With r²SCAN, we obtain for Rb2TlMgF5 (Immm) a theoretical lowest direct bandgap including spin-orbit interaction of 4.93 eV.

Calculations on LaMgIn6 (P4/mmm) with r²SCAN yield an average partial charge on lanthanum by Bader partitioning of 1.25 e, an average partial charge on magnesium by Bader partitioning of 1.45 e and an average partial charge on indium by Bader partitioning of -0.45 e.

Calculations on Ba3P2S8 (R-3m) with r2SCAN+rVV10 yield a ΔHf of -1.48 eV per atom.

Calculations on Ta5Zn (Cmmm) with r²SCAN yield an atomic volume of 17.4 Å^3/atom.

With r²SCAN, we obtain for Ca2Pd3CuSi4 (P-4m2) a principal component of the electric field gradient at the calcium site of 1.10 ×10²¹ V/m², a calcium electric field gradient (EFG) asymmetry parameter of 0.18, a Ca quadrupolar coupling constant CQ (absolute value) of 1.08 MHz, a highest zero-field quadrupole resonance frequency of the Ca nuclei of 0.231 MHz, a principal component of the electric field gradient at the copper site of 0.79 ×10²¹ V/m² and a copper electric field gradient (EFG) asymmetry parameter of 0.00.

Calculations on Cd2P2O7·2H2O (P-1) with r²SCAN yield a CB effective mass me* at 7° from the a* direction of 0.46 m_e, an electron effective mass me* at 9° to [011] of 0.47 m_e and an electron effective mass me* at 12° to [01−1] of 0.50 m_e.

With r²SCAN, we obtain for CaIrGeSi2 (I4mm) a L* (CIELAB colour) of 78, an a* of 2, a b* (CIELAB color) of 3 and a metric chroma C*ab of 4.

Calculations on La2Cu2Si (C2/m) with r²SCAN yield a closest Cu–Si contact distance of 2.42 Å, a closest La–Cu contact distance of 3.04 Å and a closest La–Si contact distance of 3.14 Å.

With r²SCAN, we obtain for Nb6GaGe (Pm-3) a NN Nb–Nb separation of 2.54 Å, a closest Nb–Ge contact distance of 2.87 Å and a closest Nb–Ga contact distance of 2.89 Å.

Calculations on W2Ru5Ir (I4/mmm) with r²SCAN yield a L* (CIELAB colour) of 85, an a* of -1, a b* (CIELAB color) of 0.00 and a metric chroma C*ab of 1.

With r2SCAN+rVV10, we obtain for CuH10C10P2O2I (C2) a principal component of the electric field gradient at the copper site of -3.63 ×10²¹ V/m², a copper electric field gradient (EFG) asymmetry parameter of 0.65, a Cu quadrupolar coupling constant CQ (absolute value) of 19.3 MHz, a highest zero-field quadrupole resonance frequency of the Cu nuclei of 10.3 MHz, a principal component of the electric field gradient at the phosphorus site of -7.50 ×10²¹ V/m² and a phosphorus electric field gradient (EFG) asymmetry parameter of 0.12.

Calculations on Y2RhSbO7 (Imma) with r²SCAN yield a stiffness matrix element C44 of 119 GPa, a stiffness matrix element C55 of 92.0 GPa and a stiffness matrix element C66 of 104 GPa.